Calculated properties

crystal & symmetry & case & functional & remark & result \\
\hline
MnIr₂Al & Fm3̄m, No. 225 & with the lattice vectors of MnCo₂Al & DFT (r2SCAN) & - & mean nearest-neighbour distance 2.451 angstrom; average nearest-neighbor distance at the 8-coordinate Ir site 2.451 angstrom \\
TiNbMoCu & F-43m & +1% biaxial strain in the (001) plane, other dimensions held & DFT (r2SCAN) & - & mean nearest-neighbour distance 2.740 angstrom; minimum first-shell distance around Nb 2.740 angstrom; largest Nb–ligand distance in the first coordination shell 2.740 angstrom \\
Cs₂HgGeS₄ & C2, No. 5 & with the lattice vectors of Cs₂HgSnS₄ & DFT (r2SCAN) & - & mean nearest-neighbour distance 2.587 angstrom; average nearest-neighbor distance at the 4-coordinate Ge site 2.251 angstrom \\
PdCuZn & I4mm & on the lattice of PdAuZn & DFT (r2SCAN) & - & mean nearest-neighbour distance 2.705 angstrom; average nearest-neighbor distance at the 12-coordinate Cu site 2.804 angstrom \\
Hf2NbBi & P4/mmm & on the lattice of Hf2NbSb & DFT (r2SCAN) & - & mean nearest-neighbour distance 2.989 angstrom; average nearest-neighbor distance at the 10-coordinate Bi site 3.060 angstrom \\
SnGe2Si5 & Pmm2 & -3.6% biaxial strain in the (100) plane, other dimensions held & DFT (r2SCAN) & - & mean nearest-neighbour distance 2.358 angstrom; minimum first-shell distance around Ge 2.347 angstrom; largest Ge–ligand distance in the first coordination shell 2.368 angstrom \\
LaRh2B2C & I4/mmm & on the lattice of LaRh2B2N & DFT (r2SCAN) & - & mean nearest-neighbour distance 1.930 angstrom; average nearest-neighbor distance at the 2-coordinate C site 1.479 angstrom \\
VRh & Cmmm, No. 65 & (100) plane strained biaxially by +4.5%, remaining dimensions unchanged & DFT (r2SCAN) & - & mean nearest-neighbour distance 2.533 angstrom; minimum first-shell distance around V 2.356 angstrom; largest V–ligand distance in the first coordination shell 2.913 angstrom \\
Cd₃N₂ & C2/m, No. 12 & with the lattice vectors of Ca₃N₂ & DFT (r2SCAN) & - & mean nearest-neighbour distance 2.235 angstrom; average first-shell bond length around the Cd site 2.550 angstrom \\
Na₂TiCrS₄ & P2/m, No. 10 & with the lattice vectors of Na₂TiCrSe₄ & DFT (r2SCAN) & - & mean nearest-neighbour distance 2.661 angstrom; average first-shell bond length around the S site 2.710 angstrom \\
In₂Al₂AsBi₃ & P3m1, No. 156 & with the lattice vectors of In₂Al₂AsSb₃ & DFT (r2SCAN) & - & mean nearest-neighbour distance 2.636 angstrom; average nearest-neighbor distance at the 4-coordinate Bi site 2.744 angstrom \\
HfMnAu₄ & C2/m, No. 12 & +1.5% shear deformation between [010] and [100] & DFT (r2SCAN) & - & mean nearest-neighbour distance 2.822 angstrom; minimum first-shell distance around Mn 2.802 angstrom; largest Mn–ligand distance in the first coordination shell 2.943 angstrom \\
Sr₂Mg₂Zn₂Si₃Ge & C2, No. 5 & with the lattice vectors of Sr₂Mg₂Au₂Si₃Ge & DFT (r2SCAN) & - & mean nearest-neighbour distance 2.695 angstrom; average nearest-neighbor distance at the 8-coordinate Zn site 2.863 angstrom \\
GaAsO₄ & I4̄, No. 82 & with the lattice vectors of AlAsO₄ & hybrid DFT (HSE06) & - & mean nearest-neighbour distance 1.708 angstrom; average nearest-neighbor distance at the 4-coordinate Ga site 1.829 angstrom \\
In₅AsSb₄ & R3m, No. 160 & with the lattice vectors of Ga₅AsSb₄ & DFT (r2SCAN) & - & mean nearest-neighbour distance 2.602 angstrom; average nearest-neighbor distance at the 4-coordinate In site 2.620 angstrom \\
Cd7HgSe8 & P3m1 & on the lattice of Cd7HgS8 & DFT (r2SCAN) & - & mean nearest-neighbour distance 2.547 angstrom; average nearest-neighbor distance at the 4-coordinate Se site 2.549 angstrom \\
WO3 & P4/nmm & +1.5% shear strain between [001] and [110] & hybrid DFT (HSE06) & - & mean nearest-neighbour distance 1.807 angstrom; minimum first-shell distance around O 1.725 angstrom; largest O–ligand distance in the first coordination shell 1.889 angstrom \\
InAuSb2 & P3m1 & on the lattice of InGaSb2 & DFT (PBEsol) & - & mean nearest-neighbour distance 2.699 angstrom; average nearest-neighbor distance at the 4-coordinate Au site 2.672 angstrom \\
Sn₅Se₃Te₂ & Immm, No. 71 & with the lattice vectors of Pb₅Se₃Te₂ & DFT (r2SCAN) & - & mean nearest-neighbour distance 3.114 angstrom; average nearest-neighbor distance at the 6-coordinate Sn site 3.165 angstrom \\
VH & Cccm & on the lattice of TaH & DFT (r2SCAN) & - & mean nearest-neighbour distance 1.920 angstrom; average nearest-neighbor distance at the 4-coordinate V site 1.920 angstrom \\
CaAgGa₃ & I4̄m2, No. 119 & with the lattice vectors of CaMgGa₃ & DFT (r2SCAN) & - & mean nearest-neighbour distance 2.728 angstrom; average nearest-neighbor distance at the 8-coordinate Ag site 2.828 angstrom \\
Al2SbBi & I-42d & on the lattice of Ga2SbBi & DFT (r2SCAN) & - & mean nearest-neighbour distance 2.687 angstrom; average nearest-neighbor distance at the 4-coordinate Al site 2.702 angstrom \\
Au₂AgPdIn₂ & C2, No. 5 & - & DFT (PBEsol) & doubtful: the cells may differ in a second way, such as a distortion that only some of them made, so their differences needn't come from the stated change & mean nearest-neighbour distance 2.881 angstrom; lattice parameter a 8.849 angstrom; cell parameter along the b axis 5.043 angstrom; lattice constant c 5.583 angstrom; conventional unit-cell parameter β 121.4 deg \\
RbCuSe & P63/mmc & on the lattice of KCuSe & hybrid DFT (HSE06) & - & mean nearest-neighbour distance 2.762 angstrom; average nearest-neighbor distance at the 12-coordinate Rb site 3.434 angstrom \\
LuRuIn5 & P4/mmm & on the lattice of LaRuIn5 & DFT (r2SCAN) & - & mean nearest-neighbour distance 2.939 angstrom; average nearest-neighbor distance at the 12-coordinate Lu site 3.318 angstrom \\
L12 Pt₃In & Pm3̄m, No. 221 & uniaxial ε_[111] = +2.25%, ε_⊥ = 0 & DFT (r2SCAN) & - & mean nearest-neighbour distance 2.838 angstrom; minimum first-shell distance around In 2.838 angstrom; largest In–ligand distance in the first coordination shell 2.881 angstrom \\
Zn₄SSe₂Te & Pmm2, No. 25 & +3.6% shear deformation between [100] and [010] & hybrid DFT (HSE06) & - & mean nearest-neighbour distance 2.463 angstrom; minimum first-shell distance around Te 2.609 angstrom; largest Te–ligand distance in the first coordination shell 2.611 angstrom \\
HfZrAg2Cu2Al2 & P-4m2 & on the lattice of HfZrPd2Cu2Al2 & DFT (r2SCAN) & - & mean nearest-neighbour distance 2.721 angstrom; average nearest-neighbor distance at the 8-coordinate Ag site 2.730 angstrom \\
Al₂AsSb & R3m, No. 160 & uniaxial ε_[112̄0] = +1%, ε_⊥ = 0 & DFT (r2SCAN) & - & mean nearest-neighbour distance 2.523 angstrom; minimum first-shell distance around As 2.469 angstrom; largest As–ligand distance in the first coordination shell 2.546 angstrom \\
SrMgAgAl₂ & Imm2, No. 44 & with the lattice vectors of SrMgInAl₂ & DFT (r2SCAN) & - & mean nearest-neighbour distance 2.897 angstrom; average nearest-neighbor distance at the 5-coordinate Ag site 2.797 angstrom \\
ilmenite-type ZnSnO₃ & R3̄, No. 148 & (0001) plane strained biaxially by +3%, remaining dimensions unchanged & DFT (r2SCAN) & - & mean nearest-neighbour distance 2.065 angstrom; minimum first-shell distance around Sn 2.079 angstrom; largest Sn–ligand distance in the first coordination shell 2.137 angstrom \\
Rb₄ZnSb₂ & R3̄m, No. 166 & with the lattice vectors of K₄ZnSb₂ & DFT (r2SCAN) & - & mean nearest-neighbour distance 3.105 angstrom; average first-shell bond length around the Rb site 3.962 angstrom \\